Calculated properties

Crystal	Case	Method	Theoretical thin-slab band gap with surface states for the starting surface [eV]	Energy of the slab's highest occupied state with respect to vacuum prior to reaction [eV]	E_LUMO of the slab vs. vacuum (before the step) [eV]	Theoretical electronic gap of the thin slab model with its surface states in the TS structure [eV]	Theoretical gap between the highest occupied and lowest unoccupied levels of the reacted thin slab (surface states included, any gaseous product removed) [eV]	Post-reaction HOMO level of the slab relative to E_vac (any gaseous by-product removed) [eV]
hydroxylated HfO2(-111) of the monoclinic phase, with 2.3 terminal and 2.3 bridging OH groups per nm²	reaction O-H* + NbF5 → O-NbF4* + HF (first ligand exchange), 1.31 nm² cell	HSE06-D3(BJ)//r²SCAN+rVV10	5.93	-7.76	-1.83	4.83	5.00	-8.34